| formula | symmetry | system | method | result | lab value |
|---|---|---|---|---|---|
| WFe2 | P63/mmc | (11-23) surface | r2SCAN | γ_surf 3.02 J m-2 | - |
| Ag4Ga3Al(SO4)8 | C2/m | - | r²SCANh | formation energy from the elements -1.53 eV/atom | - |
| Sr2Ir3O8 | C2/m | neutral O vacancy, O-rich | r2SCAN | E_form 3.11 eV | - |
| Sb4Te3Se3 | Cm | - | HSE06 | calculated lowest direct bandgap 0.31 eV; calculated E_g^SOC 0.00 eV | Sb2Se1.5Te1.5 (alloy): optical gap = 0.09 eV (optical properties) |
| Sr6Si2O | P21/c | - | HSE06 | calculated lowest direct bandgap 0.66 eV | - |
| Ti2InN MAX phase | - | - | PBEsol | average surface energy γ_avg of the Wulff particle 1.798 J m-2; percentage of total facet area from the dominant form in the equilibrium morphology 41 %; Wulff shape flatness 1; Wulff shape elongation 1.23; Wulff shape sphericity Ψ 0.93; ΔE_f (5 nm particle) -1.011 eV/atom | - |
| zinc-blende GeSi | F-43m | - | r2SCAN | density ρ 3.92 g/cm^3; decomposition energy ΔE_d (compound minus competing phases) 13 meV/atom; cohesion energy 4.26 eV/atom | - |
| La2SnSe | I41/amd | - | r²SCAN+rVV10 | density ρ 6.17 g/cm^3; decomposition energy ΔE_d (compound minus competing phases) 11 meV/atom; cohesion energy 5.24 eV/atom; DOS at E_F 0.22 per eV per atom | - |
| Ga4GeSb2Te | I-42m | - | r²SCAN+rVV10, without spin-orbit coupling, averaged at 300 K, over all directions | mean hole effective mass m_h* 0.29 m0 | - |
| monoclinic FeAsO4 | P21/c | (010) surface | r²SCAN+U | γ_surf 0.79 J m-2 | - |
| HfCuSi | Pnma | - | r2SCAN | volume 14.9 Å^3/atom | - |
| Cd2AuGaSe4 | I-42m | - | r²SCAN+rVV10 | total magnetic moment per atom 0.00 μB/atom | - |